Computed values

Zn6Au3Ag2 (Cmmm, orthorhombic)
functional: r2SCAN
resistivity times mean free path along worst axis: 12.5 ×10⁻¹⁶ Ω m²

Zn6MgY2 (P-3m1, trigonal)
functional: r2SCAN
resistivity times mean free path along worst axis: 11.2 ×10⁻¹⁶ Ω m²

Sc3PdGa3Ge2 (P-62m)
functional: r2SCAN
resistivity times mean free path along worst axis: 26.8 ×10⁻¹⁶ Ω m²

ordered TaW2.5Mo0.5 (Pbam, orthorhombic)
functional: r2SCAN
resistivity times mean free path along worst axis: 14.3 ×10⁻¹⁶ Ω m²

ZnTa2C (P63/mmc, hexagonal)
functional: r2SCAN
resistivity times mean free path along worst axis: 30.3 ×10⁻¹⁶ Ω m²

Ga3MgCa4 (P4/mmm, tetragonal)
functional: r2SCAN
resistivity times mean free path along worst axis: 15.9 ×10⁻¹⁶ Ω m²

Co2LaCa (Amm2, orthorhombic)
functional: r2SCAN
resistivity times mean free path along worst axis: 70.9 ×10⁻¹⁶ Ω m²

ZrLaSb3 (Pbcm, orthorhombic)
functional: r²SCAN+rVV10
resistivity times mean free path along worst axis: 131 ×10⁻¹⁶ Ω m²

Mn2Ge (P63/mmc, hexagonal)
functional: r2SCAN
resistivity times mean free path along worst axis: 34.4 ×10⁻¹⁶ Ω m²

Ni5MnO4(BO3)2 (Pmc21)
functional: r²SCAN+U
resistivity times mean free path along worst axis: 115 ×10⁻¹⁶ Ω m²
spin polarisation of current: 100 %

RuTi3Te6 (R-3, rhombohedral)
functional: r2SCAN
resistivity times mean free path along worst axis: 65.7 ×10⁻¹⁶ Ω m²
spin polarisation of current: 55 %

ScMg8Pt6 (R-3)
functional: r2SCAN
resistivity times mean free path along worst axis: 18.7 ×10⁻¹⁶ Ω m²

Ga2VTi (P4/mmm, tetragonal)
functional: r2SCAN
resistivity times mean free path along worst axis: 17.6 ×10⁻¹⁶ Ω m²

Cu2VHfGe4 (P4mm, tetragonal)
functional: r2SCAN
resistivity times mean free path along worst axis: 63.3 ×10⁻¹⁶ Ω m²
spin polarisation of current: -6 %

Pd4Zr3P4 (Pm, monoclinic)
functional: r2SCAN
resistivity times mean free path along worst axis: 171 ×10⁻¹⁶ Ω m²

Ni2CeB2C (I4/mmm, tetragonal)
functional: r2SCAN
resistivity times mean free path along worst axis: 11.7 ×10⁻¹⁶ Ω m²
spin polarisation of current: -22 %

Ir2HfMg (P4/mmm, tetragonal)
functional: r2SCAN
resistivity times mean free path along worst axis: 308 ×10⁻¹⁶ Ω m²

Pb2Ga2Ba3 (Immm, orthorhombic)
functional: r2SCAN
resistivity times mean free path along worst axis: 267 ×10⁻¹⁶ Ω m²

AgPtCa (Cmcm, orthorhombic)
functional: r2SCAN
resistivity times mean free path along worst axis: 26.8 ×10⁻¹⁶ Ω m²

Sr3Ti2NbO9 (P-3m1)
functional: r²SCAN+U
resistivity times mean free path along worst axis: 24.7 ×10⁻¹⁶ Ω m²

Mn2AgTl3Se6 (C2/m, monoclinic)
functional: r2SCAN
resistivity times mean free path along worst axis: 33.3 ×10⁻¹⁶ Ω m²
spin polarisation of current: 62 %

GaZnHf2 (P4/mmm, tetragonal)
functional: r2SCAN
resistivity times mean free path along worst axis: 21.1 ×10⁻¹⁶ Ω m²

Th2TlH4 (I4/mcm)
functional: r2SCAN
resistivity times mean free path along worst axis: 33.8 ×10⁻¹⁶ Ω m²

Ga3Zr2Hf3 (P63/mcm, hexagonal)
functional: r2SCAN
resistivity times mean free path along worst axis: 34.2 ×10⁻¹⁶ Ω m²
spin polarisation of current: -9 %

Fe3WP6O24 (R3, rhombohedral)
functional: r²SCAN+U
resistivity times mean free path along worst axis: 568 ×10⁻¹⁶ Ω m²
spin polarisation of current: -100 %

Ga3Zn2Ba (P6/mmm, hexagonal)
functional: r2SCAN
resistivity times mean free path along worst axis: 11.9 ×10⁻¹⁶ Ω m²

Sn3Pd4Y (Pm, monoclinic)
functional: r2SCAN
resistivity times mean free path along worst axis: 22.0 ×10⁻¹⁶ Ω m²

Sn3NiHf5 (P63/mcm, hexagonal)
functional: r2SCAN
resistivity times mean free path along worst axis: 28.3 ×10⁻¹⁶ Ω m²

CaPt2Al3 (C2/m)
functional: r2SCAN
resistivity times mean free path along worst axis: 31.0 ×10⁻¹⁶ Ω m²

Zn2YGe (P4/mmm, tetragonal)
functional: r2SCAN
resistivity times mean free path along worst axis: 14.9 ×10⁻¹⁶ Ω m²

Ti5Mn4Sn (P4/mmm)
functional: r2SCAN
resistivity times mean free path along worst axis: 42.1 ×10⁻¹⁶ Ω m²

Zn12Er (I4/mmm, tetragonal)
functional: r2SCAN
resistivity times mean free path along worst axis: 20.0 ×10⁻¹⁶ Ω m²